Computed values

At the r²SCAN level, Ge2OF5 (C2/m, No. 12) shows a formation energy of -2.35 eV atom⁻¹. At the r²SCAN level, Ba2PdAu7 (P-4m2, No. 115) shows a formation energy of -0.51 eV atom⁻¹. At the r²SCAN level, Ca2MgAg3Zn4 (P-4m2, No. 115) shows a formation energy of -0.20 eV atom⁻¹. At the r²SCAN level, Y4Zn2In5 (P2/m, No. 10) shows a formation energy of -0.52 eV atom⁻¹. According to r²SCAN, YPaGe2O8 (I-4m2, No. 119) has a formation energy of -2.90 eV atom⁻¹. According to r²SCAN, Nb3Te4 (C2/m, No. 12) has a formation energy of -0.50 eV atom⁻¹. According to r2SCAN+rVV10, RbAgReBr6 (P-31c, No. 163) has a formation energy of -0.75 eV atom⁻¹. According to r2SCAN+rVV10, C32H20N4 (P-1) has a formation energy of 0.08 eV atom⁻¹. According to r²SCAN, Ir2GaAl (Fm-3m) has a formation energy of -0.72 eV atom⁻¹. According to r²SCAN, SmRu2P2 (I4/mmm, No. 139) has a formation energy of -1.14 eV atom⁻¹. At the r²SCAN level, Mg9InSn2 (P4/mmm) shows a formation energy of -0.13 eV atom⁻¹. According to r²SCAN, HfTi5Zn6 (Immm, No. 71) has a formation energy of -0.23 eV atom⁻¹. According to r2SCAN+rVV10, C6H12O2 (P-1, No. 2) has a formation energy of -0.35 eV atom⁻¹. At the r²SCAN level, Sr3Mg2Zn2 (Pbcm, No. 57) shows a formation energy of -0.12 eV atom⁻¹. According to r²SCAN, Ni5GaAl2 (Cmmm) has a formation energy of -0.50 eV atom⁻¹. At the r2SCAN+rVV10 level, Co3PtTe8 (C2/m, No. 12) shows a formation energy of -0.23 eV atom⁻¹.